DFT results

Formula & Symmetry & Case & Functional & Remark & Result \\
\hline
LiRuO$_3$(001) surface & Pnma & film thickness 10.0 Å & DFT-HSE06 & doubtful & electron affinity 5.82 eV \\
Rh3Ni5 & I-4m2 & neutral Ni vacancy (next to 6 Ni and 6 Rh), 32-atom cell, Rh-rich & PET-OMat-S (machine-learned potential) & - & defect formation energy 1.53 eV \\
monoclinic AlNbO4 & C2/m & - & TASK & - & computed largest E$_g$ near the Fermi energy 4.488 eV; computed HOMO-LUMO energy gap ΔE$_{HL}$ 4.488 eV \\
NiSn6Bi & C2/m & (110) surface, 10.3 Å film & DFT-HSE06 & doubtful: it includes the strain energy of another functional's geometry & specific surface energy 0.52 J/m2 \\
Y$_8$NSe$_3$S$_3$ & R$\bar{3}$m & neutral $\mathrm{Y_{i}}$, vs. pure elements, 30 atoms/cell & DFT-HSE06 & doubtful: it includes the strain energy of another functional's geometry & defect formation energy 3.20 eV \\
In$_2$ZrF$_6$ & P$\bar{3}$m1 & - & M05-2X & - & computed largest E$_g$ near the Fermi energy 5.802 eV; computed HOMO-LUMO energy gap ΔE$_{HL}$ 5.802 eV \\
Y$_2$CuGa & - & film, in (110) orientation,, ca. 7 Å thick & DFT-PBEsol & - & work function Φ 3.69 eV \\
SrMgPd$_4$Sn$_2$(11$\bar{2}$0) surface & R$\bar{3}$m & film thickness 9.0 Å & DFT-PBEsol & - & computed band gap 0.00 eV \\
Ba$_3$Ti$_2$PbO$_9$ & P$\bar{3}$m1 & neutral $\mathrm{V_{O}}$ (next to 1 Pb and 1 Ti), supercell of 30 atoms & DD-RSH-CAM & - & computed largest E$_g$ near the Fermi energy 4.069 eV; computed HOMO-LUMO energy gap ΔE$_{HL}$ 4.069 eV \\
Mg12W6O29N & Cm & - & optB86b-vdW & - & highest spin magnetic moment among all atomic sites 0.496 Bohr magnetons \\
ordered ZnTe$_{0.5}$Se$_{0.5}$ & P4mm & - & DFT (LDA) & doubtful: it includes the strain energy of another functional's geometry & mixing energy relative to ZnTe and ZnSe in the P4/nmm structure 11.24 meV atom⁻¹ \\
HfCo$_2$Ga & P6$_3$/mmc & neutral $\mathrm{V_{Co}}$, vs. pure elements, 32 atoms/cell & PET-OMat-S (machine-learned potential) & - & defect formation energy 0.89 eV \\